First-principles data

tetragonal Ti₂NbCN₂(110) (No. 107), 8.6-Å-thick slab / HSE / density of states within about 0.2 eV of the Fermi energy 0.282 states/eV per atom
YHf5N6 (C2/m), (010) surface, 4.8 Å film / r²SCAN+SOC / density of states within about 0.2 eV of the Fermi energy 0.622 states/eV per atom
tetragonal Y₄Au₃Zn(110) (No. 123), 10.1-Å-thick slab / HSE12s / density of states within about 0.2 eV of the Fermi energy 0.697 states/eV per atom
tetragonal Ti₃GaN(100) (No. 127), 8.5-Å-thick slab / LDA / density of states within about 0.2 eV of the Fermi energy 1.072 states/eV per atom